{"compound": "YbPd2Si(010) surface", "space_group": "Pnma", "system": "10.3 Å thick film", "method": "HISS", "remark": "doubtful: it includes the strain energy of another functional's geometry", "E_surf [J m⁻²]": 1.22}